DFT results

## Sr2Ni3RuGe4 in C222
r2SCAN results
density of states within about 0.4 eV of the Fermi level: 0.508 states/eV per atom